First-principles data

Formula; Symmetry; Functional; Lowest optical-branch frequency at the BZ center (negative for an imaginary mode) [cm^-1]
Pd5Sn; C2/m; PBEsol; 104.9
TiNb3C3; No. 160; PBEsol; 76.21